DFT results

Calculations on the etch step (*Si)SiCl3 + HF(g) → *SiH + SiCl3F(g) (HF breaking the last Si-Si back bond) on Si(111):H with one H per top Si (surface area of 1.15 nm² per cell) with rev-vdW-DF2//r²SCAN+rVV10 (remark: not checked against measurements) yield an adsorption energy before reaction (negative if bound) of -0.19 eV, an E_rxn, isolated reactants to isolated products of -0.86 eV, a final-state energy before desorption, relative to the separated reactants of -1.02 eV and a reaction energy of the product desorption step of 0.15 eV.

With r²SCAN+rVV10, we obtain for the etch step (*O)3ZrF + H2O(g) → (*O)2ZrF(OH)···*OH (H2O adding across the Zr-O back bond; Zr in place of the reacting Si atom) on α-cristobalite SiO2(101) with 4.9 single silanols per nm² (1.63 nm² cell) (remark: not checked against measurements) a reactant adsorption energy (negative if bound) of -1.10 eV, a reaction energy from separated reactants to product of -0.40 eV and a relative energy of the product at the best site found (separated reactants as zero) of -0.79 eV.